Simulation summary

PBE gives AgCuIn4 (space group I422, no. 97) a density of states within about 0.4 eV of the Fermi energy of 0.392 states/eV per atom.

PBE gives a (100)-oriented surface of LiBeAs (space group P4/nmm, no. 129) (d_slab = 14.9 Å) an electron affinity of 2.91 eV.

PBEsol gives a neutral zinc vacancy (VZn) (site 2 of 6) in Zn6S5Se (space group P3m1, no. 156) (simulation box of 36 atoms) (remark: doubtful: the moment doesn't fit the electron count, so bands are partly filled on this k-mesh) a computed maximum gap around the Fermi energy of 1.498 eV and a computed gap between the highest occupied and lowest unoccupied levels of 0.000 eV.

PBEsol gives neutral arsenic on the gallium site (AsGa) in La2GaAl2As (space group Imm2, no. 44) (simulation box of 30 atoms) an average displacement of first-nearest-neighbor atoms away from the defect site of 0.055 Å and a maximum host-atom displacement Δr_max of 0.063 Å.